Simulation summary

Q: What does vdW-DF2 give for enol acetylacetone adsorbed on clean W(110) (coverage 0.88 × 10¹⁴ cm⁻², molecular state)?
A: The shortest O(adsorbate)-W(surface) bond length is 2.08 Å.